First-principles data

1. LaNbInC (P63mc, No. 186), aluminum on the indium site, 25% Al-doped: r²SCAN near-Fermi-level density of states (DOS, window half-width ≈ 0.4 eV) 0.590 states/eV per atom
2. WTi4C5 (R-3m), N substituting for C (site 3 of 3), 20% N: LDA near-Fermi-level density of states (DOS, window half-width ≈ 0.4 eV) 0.314 states/eV per atom
3. hcp Co (P63/mmc): GGA-PBEsol (remark: doubtful) near-Fermi-level density of states (DOS, window half-width ≈ 0.4 eV) 0.979 states/eV per atom
4. TiTaAlC (P-3m1, No. 164), zinc on the aluminum site, 1/8 substitution: GGA-PBE near-Fermi-level density of states (DOS, window half-width ≈ 0.4 eV) 0.349 states/eV per atom
5. ordered CdS0.5Se0.5 (P4/nmm, No. 129), chlorine on the sulfur site, 1/8 substitution: rVV10 near-Fermi-level density of states (DOS, window half-width ≈ 0.4 eV) 0.076 states/eV per atom
6. NbWSe2S2 (P3m1), neutral W vacancy, 24-atom cell: GGA-PBE near-Fermi-level density of states (DOS, window half-width ≈ 0.4 eV) 0.649 states/eV per atom
7. MoNiSi (F-43m), Ga substituting for Si, 25% Ga: GGA-PBEsol near-Fermi-level density of states (DOS, window half-width ≈ 0.4 eV) 1.088 states/eV per atom, spin polarisation near the Fermi level 21.65 %, total spin moment ms of the cell 5.115 μ_B, highest spin moment of any atom 0.948 μ_B
8. Y8Cl7F, atomically thin sheet: GGA-PBE (remark: doubtful) near-Fermi-level density of states (DOS, window half-width ≈ 0.4 eV) 1.077 states/eV per atom
9. ordered In0.5Ga0.5N (P4/mmm, No. 123): GGA-PBEsol (remark: doubtful) near-Fermi-level density of states (DOS, window half-width ≈ 0.4 eV) 0.091 states/eV per atom
10. Sc4Ir7Si6 (Im-3m, No. 229), hafnium on the scandium site, 1/8 substitution: GGA-PBEsol near-Fermi-level density of states (DOS, window half-width ≈ 0.4 eV) 0.423 states/eV per atom
11. PtPBr (P3m1, No. 156), neutral platinum antisite on the bromine site, 27-atom supercell: rev-vdW-DF2 near-Fermi-level density of states (DOS, window half-width ≈ 0.4 eV) 0.183 states/eV per atom
12. Si4C3Ge (P-4m2), neutral F interstitial, 32-atom cell: LDA near-Fermi-level density of states (DOS, window half-width ≈ 0.4 eV) 0.153 states/eV per atom
13. Sn2CGe (R3m), P substituting for Ge, 25% P: r²SCAN near-Fermi-level density of states (DOS, window half-width ≈ 0.4 eV) 0.185 states/eV per atom
14. Ba2Ag2PBi (P-6m2, No. 187), cesium on the barium site, 25% Cs-doped: GGA-PBE near-Fermi-level density of states (DOS, window half-width ≈ 0.4 eV) 0.214 states/eV per atom
15. fcc platinum: rSCAN near-Fermi-level density of states (DOS, window half-width ≈ 0.4 eV) 1.406 states/eV per atom
16. Mg5Au (R32): WC (remark: doubtful) near-Fermi-level density of states (DOS, window half-width ≈ 0.4 eV) 0.345 states/eV per atom
17. hexagonal diamond Sn (P63/mmc), Sb substituting for Sn, 1 in 36: LDA near-Fermi-level density of states (DOS, window half-width ≈ 0.4 eV) 0.231 states/eV per atom
18. ScNbS2Se2 (P3m1, No. 156), chlorine on the selenium site (next to 3 Sc), 12.5% Cl-doped: LDA near-Fermi-level density of states (DOS, window half-width ≈ 0.4 eV) 0.629 states/eV per atom
19. SnCdSeTe (R3m), Sb substituting for Sn, 1 in 7: LDA near-Fermi-level density of states (DOS, window half-width ≈ 0.4 eV) 0.214 states/eV per atom
20. ordered Hf0.8Zr0.2C (R-3m, No. 166), boron on the carbon site (site 1 of 3), 6.67% B-doped: GGA-PBE near-Fermi-level density of states (DOS, window half-width ≈ 0.4 eV) 0.175 states/eV per atom
21. face-centered cubic elemental silver: GGA-PBEsol near-Fermi-level density of states (DOS, window half-width ≈ 0.4 eV) 0.302 states/eV per atom, Drude plasma energy ħω_p averaged over directions 9.201 eV, direction-averaged ρλ 8.335 10⁻¹⁶ Ω m² [experiment: plasma energy 9.02 eV (Drude fit to optical data)]
22. ordered Hf0.8Zr0.2N (I4/mmm, No. 139), oxygen on the nitrogen site (next to 2 Hf and 4 Zr), 10% O-doped: LDA near-Fermi-level density of states (DOS, window half-width ≈ 0.4 eV) 0.313 states/eV per atom
23. rock-salt yttrium monoantimonide, neutral antimony vacancy, 32-atom supercell: vdW-DF2 near-Fermi-level density of states (DOS, window half-width ≈ 0.4 eV) 0.250 states/eV per atom
24. PtPdSi2 (Pm): GGA-PBEsol near-Fermi-level density of states (DOS, window half-width ≈ 0.4 eV) 0.251 states/eV per atom